Calculated properties

- surface-hydroxylated m-HfO$_{2}$(-111) (2.3 OH_t and 2.3 OH_br per nm²), C atom (in C2H5Zn; bonded to 2 H, C and Zn) of the adsorbed product of the step O-H* + ZnEt2 → O-ZnEt* + C2H6, surface coverage 0.76 nm⁻²: HSE06 ΔSCF on r²SCAN+rVV10 geometries (remark: its lab check passed, but had no case like this; the product may have lower forms) core-level C 1s binding energy (from the vacuum level of the adsorbate-free surface, calibrated to one measured line) 288.67 eV
- Cu (space group Fm-3m), Ru-S pair (Ru on Cu's site and S on Cu's site), 108-site supercell: RPBE on rescaled r²SCAN geometries (remark: the same calculation in r2SCAN missed its lab check on indium's pairs in Cu and Ag) binding energy (of the most stable configuration found, positive if they attract) 0.203 eV
- wurtzite GaN with Zn on 8.33% of the cation sites and Ta on 4.17% of the cation sites, stress-free, one quasi-random Ga42Zn4Ta2N48 cell, single domain: DFT-HSE06 (remark: not checked against measurements) elastic constant C11 343 GPa, elastic constant C12 131 GPa, elastic constant C13 101 GPa, elastic constant C33 366 GPa, elastic constant C44 93 GPa
- CF$_{4}$ adsorption complex on clean Ir(111), adsorbed as the whole molecule, 0.98 per square nanometre: r²SCAN+rVV10 shortest nonbonded distance from adsorbate F to surface Ir 3.30 Å, largest change in C-F bond length on adsorption 0.002 Å
- [WO$_{2}$(HPO$_{4}$)(H$_{2}$PO$_{4}$)(OH)(H$_{2}$O)]²⁻ anion in water, distorted octahedral, singlet, ligand bound by 2 phosphoryl O, protonated at phosphoryl O ×3; ligand, in any protonation state: phosphate: B3LYP-D4/C-PCM with no outer waters highest harmonic wavenumber 3795 cm-1
- gaseous bis(ethylcyclopentadienyl)ruthenium (Ru(EtCp)2), Ru atom (bonded to 10 C), isolated-molecule calculation: HSE06 ΔSCF on r²SCAN+rVV10 geometries (remark: its lab check passed, but lacked some of these elements; its calibration, in a metal, may not carry over; less sure for a transition metal in a compound) core-level Ru 3d5/2 binding energy (from the vacuum level, calibrated to one measured line) 285.49 eV
- overall reaction MoCl$_{5}$(g) + (5/2) SiH$_{4}$(g) = Mo(s) + (5/2) SiCl$_{2}$(g) + 5 H$_{2}$(g): RPBE//rev-vdW-DF2 (remark: this method missed its lab check, putting depositions too far uphill) electronic reaction energy 0.28 eV, reaction free energy with each gas at 1 bar (200 °C) -2.42 eV, reaction free energy with each gas at 1 bar (300 °C) -2.93 eV, reaction free energy with each gas at 1 bar (400 °C) -3.44 eV
- hydrogen-occupied oxygen vacancy (one H) in amorphous In$_{2}$O$_{3}$, mean over sites, Fermi level at the conduction band minimum, against ½O$_{2}$ and ½H$_{2}$: DFT-HSE06 (remark: a learned potential made the glass; not checked against measurements) formation energy (charge +1) 2.40 eV
- amorphous Si3N4 with 4.3 NH2 and 4.3 NH per nm², TiI4 adsorbed, 1.16 nm² cell, gas at 10 Pa: transition-state theory on ωB97M-V//r²SCAN+rVV10 (remark: not checked against measurements; one patch of a glass that a learned potential made; the slab has a lower form) log10 of the equilibrium fractional coverage by the intact molecule, ignoring reactions (250 °C) -0.5
- amorphous SiOCN with 11% H (modelled as Si40O40N18C10H14), reaction Si-O + H2O → Si-OH + H-O of one molecule with one Si-O bond, at one 1.63 Å bond picked as typical, with the attacked Si bonded to 2 O, 1 N and 1 C, and the leaving O to 2 Si at an angle of 126° to the bond: transition-state theory on r²SCAN+rVV10 (remark: not checked against measurements; the glass is a bond-switching model; the attacked bond doesn't fully break; no tunnelling or back reaction) log10 of the prefactor in s⁻¹ (including the zero-point term, 25 °C) 13.7, log10 of the rate constant in s⁻¹ (once the molecule is beside the bond, 400 °C) -2.8, log10 of the rate per bond in s⁻¹ (in equilibrium with the gas at 1 bar, 400 °C) -4.5, log10 of the prefactor in s⁻¹ (including the zero-point term, 400 °C) 12.7, log10 of the rate constant in s⁻¹ (once the molecule is beside the bond, 900 °C) 3.4, log10 of the rate per bond in s⁻¹ (in equilibrium with the gas at 1 bar, 900 °C) -0.3
- the reaction Ta(CH3)3Cl2* + H* → Ta(CH3)2Cl2* + CH4* on Al-terminated Al3Ta(110): optB88-vdW//rev-vdW-DF2 (remark: the same calculation in rev-vdW-DF2 missed its lab check; an adsorbed state has a lower form, perhaps behind a barrier; a lower minimum lies just before the saddle) activation barrier from the separately adsorbed reactants 0.24 eV
- reaction Al(CH$_{3}$)$_{3}$* + TiBr$_{4}$* → Al(CH$_{3}$)$_{3}$Br* + TiBr$_{3}$* on the Al-terminated Al$_{3}$Ti(110) surface: optB88-vdW//rev-vdW-DF2 (remark: the same calculation in rev-vdW-DF2 missed its lab check; the program warned about an electronic state) activation barrier from the separately adsorbed reactants 1.02 eV
- gas-phase reaction InMe2(SiMe3) → InMe2 + SiMe3: a collision-limit estimate on r²SCAN-D4//PBE0-D3(BJ) (remark: not checked against measurements) log10 of an upper bound on the high-pressure rate constant in s⁻¹ (200 °C) -7.5, log10 of an upper bound on the high-pressure rate constant in s⁻¹ (300 °C) -2.9, log10 of an upper bound on the high-pressure rate constant in s⁻¹ (400 °C) 0.2
- Re(0001) with a terrace Cl coverage of 5.7 nm⁻², etch step *ReCl2 + *Cl → ReCl3(g) (the Re is an adatom, and takes Cl from the terrace), lateral cell area of 1.05 nm²: r²SCAN+rVV10 (remark: not checked against measurements) activation barrier 1.01 eV, reverse barrier (from the adsorbed products) 0.37 eV
- a-Ta$_{2}$O$_{5}$ with a surface OH coverage of 4.7 per nm², HfI4 adsorbed, cell footprint 1.27 nm², gas pressure set to 10 Pa: transition-state theory on optB88-vdW//r²SCAN+rVV10 (remark: not checked against measurements; includes a surface proton's move; one patch of a glass that a learned potential made; the slab has a lower form) log10 of the equilibrium fractional coverage by the intact molecule, ignoring reactions (250 °C) 0.0
- zinc-blende GaAs, point defect $\mathrm{v_{As}}$, charge +2, spin 1/2, about C3v symmetry, nucleus: As with 4 Ga at 2.41 to 2.48 Å, 2.41 Å from the atom with the most spin, mean of 3 alike: DD-PBE0 on HSE06 geometries (remark: this charge is never the stable one; the isotropic part lacks core polarization) isotropic ⁷⁵As hyperfine coupling a -0.89 MHz, axial ⁷⁵As hyperfine coupling b (A∥ = a + 2b) 5.77 MHz
- anatase TiO$_{2}$ co-doped with 1 Ba substituting for Ti and 2 interstitial H per 16 formula units, stress-free C2 cell, most stable atomic arrangement found, axes from the ideal anatase lattice (a ≤ b), evaluated for a single domain at 0 K with strain clamped: DFT (LDA) (remark: the same calculation in r2SCAN+rVV10 missed its lab check) lowest principal static permittivity 26.6, middle principal static permittivity 37.6, highest principal static permittivity 38.8
- wurtzite InN, point defect $\mathrm{Mg_{In}}$, charge -1, defect conc. 1E20 cm-3, w/o free-carrier scattering: r²SCAN + T-matrix and Boltzmann transport (remark: this method missed its lab check on dopants that give free carriers; the defect's scattering is probably a little low) lattice thermal conductivity at 300 K (perpendicular to c) 65.8 W/(m K), lattice thermal conductivity at 300 K (along c) 70.3 W/(m K)
- bare W(110), reaction Si2Cl6 → Si2Cl5* + Cl* at a full inhibitor layer of butanethiol (bound by BuSH → C4H9* + S* + ½ H2; 2.7 per nm²), 1.48 nm² cell: optB88-vdW//r²SCAN+rVV10 (remark: not checked against measurements) reaction energy (from the separated reactants to the adsorbed products) -0.56 eV
- gas-phase dissociative electron attachment e⁻ + SiCl3(OPh) → SiCl3⁻ + OPh: r²SCAN-D4//ωB97X-D3(BJ) (remark: not checked against measurements) thermochemical threshold energy at 0 K 1.17 eV
- otherwise H-terminated Si(001)-(2×1) with nonrebonded SB steps, reaction C2H2(g) → C2H2* (addition to dangling bonds; one C atom bonds to each site) at two neighbouring atoms of a step's edge (bare Si and bare Si), 4.73 nm² slab cell: r²SCAN+rVV10 (remark: this method missed its lab check on barriers; a spin crossing wasn't calculated) activation barrier (from the adsorbed state) 0.04 eV, transition-state energy (relative to the separated reactants) -0.95 eV, reverse barrier 2.39 eV, overall barrier (largest rise from any state to a later one) 0.04 eV
- non-crystalline In–Ga–Zn oxide with [In]:[Ga]:[Zn] = 1:1:2, Zn atom (bonded to 4 O; 3.29 Å from the defect) at an O vacancy (charge 0; the missing O was bonded to 2 In and 2 Zn; nearest metals Zn at 1.7 Å, In at 2.2 Å, In at 2.6 Å, Zn at 3.0 Å and Ga at 3.1 Å): LAK on r²SCAN geometries (remark: such values missed their lab check; a learned potential made the glass) quadrupole coupling C_Q of ⁶⁷Zn -24.2 MHz
- NiAl(110) (clean surface), S atom (bonded to H and C, and to Ni of the surface) of intact adsorbed EtSH, surface coverage 1.08 nm⁻²: RPBE ΔSCF on r²SCAN+rVV10 geometries (remark: its lab check passed, but had no case like this) core-level S 2p3/2 binding energy (from the Fermi level, calibrated to one measured line) 163.67 eV
- the gas-phase dissociation FeOBr⁺ → FeO + Br⁺: ωB97M-V//ωB97X-D3(BJ) (remark: not checked against measurements; the double hybrid and the other functionals disagree) dissociation energy at 0 K 4.72 eV